First-principles data

We ran DFT-r2SCAN on Mn3TiSe6 [R3] (at 300 K) (remark: metallic, and in good metals electrons carry most of the heat; the lattice part leaves out scattering by electrons, so may be too high) and found that its a-axis lattice thermal conductivity of a single 100 nm grain is 1.4 W m⁻¹ K⁻¹, its b-axis lattice thermal conductivity of a single 100 nm grain is 1.4 W m⁻¹ K⁻¹ and its lattice thermal conductivity along the c axis within a single 100 nm grain is 1.9 W m⁻¹ K⁻¹. When electron carriers in layered perovskite Ca3Ti2O7 is calculated with HSE06+SOC, the maximum power factor divided by relaxation time at room temperature is 11 ×10¹⁰ W/(m K² s), the maximum power factor divided by relaxation time at 600 K is 23 ×10¹⁰ W/(m K² s) and the maximum power factor divided by relaxation time at 900 K is 33 ×10¹⁰ W/(m K² s). When hole-type charge carriers in Sb2AsSe2 [C2/m] is calculated with HSE06+SOC, the thermoelectric power (TEP) at 600 K with doping of 1e+18 per cubic centimetre is 21 μV/K, the thermoelectric power (TEP) at 600 K with doping of 1e+19 per cubic centimetre is 249 μV/K, the thermoelectric power (TEP) at 600 K with doping of 1e+20 per cubic centimetre is 125 μV/K and the thermoelectric power (TEP) at 600 K with doping of 1e+21 per cubic centimetre is 49 μV/K. When HgZnSe2 [I-42d] (at 300 K) is calculated with r²SCAN+rVV10, the phonon frequency below which 50% of the heat is carried is 34 1/cm and the phonon frequency below which 90% of the heat is carried is 97 1/cm. We ran DFT-r2SCAN on SrZr(PO4)2 [P-1] (at 300 K) and found that its a-axis lattice thermal conductivity of a single 100 nm grain is 1.9 W m⁻¹ K⁻¹, its b-axis lattice thermal conductivity of a single 100 nm grain is 1.4 W m⁻¹ K⁻¹ and its lattice thermal conductivity along the c axis within a single 100 nm grain is 1.4 W m⁻¹ K⁻¹. We ran DFT-HSE06 on MgAgAs-type HoAuSn and found that its high-frequency dielectric constant is 18.3, its index of refraction is 4.27, its birefringence Δn is 0.000, its R (below Eg) is 0.385 and its electronic polarizability is 15.0 Å³ per formula unit. When CdSb2 [I4122] is calculated with r²SCAN+rVV10, the rms vibrational amplitude of cadmium along a single axis at T = 0 K is 0.050 Å and the rms vibrational amplitude of antimony along a single axis at T = 0 K is 0.041 Å. We ran DFT-r2SCAN on BaCdP2O7 [P-1] and found that its average on-site force constant of Ba is 96 N/m, its average on-site force constant of Cd is 138 N/m, its average on-site force constant of P is 999 N/m and its average on-site force constant of O is 341 N/m.